Calculated properties

ZnHg₃S₄ (P4̄3m, no. 215)
functional: DFT-PBE
energy of mixing from ZnS and HgS in the F-43m structure: 13.38 meV/atom